## Ni₃VO₄(AsO₄) (space group C2/m, monoclinic), calculated at 300 K
r²SCAN+U results
heat-carrier mean free path (median): 81 nm
median vg (heat carriers): 3.6 km s⁻¹
median phonon lifetime (heat-carrying modes): 22 ps

## Ca₂WO₅ (space group C2, monoclinic), calculated at 300 K
r2SCAN results
heat-carrier mean free path (median): 30 nm
median vg (heat carriers): 2.6 km s⁻¹
median phonon lifetime (heat-carrying modes): 10 ps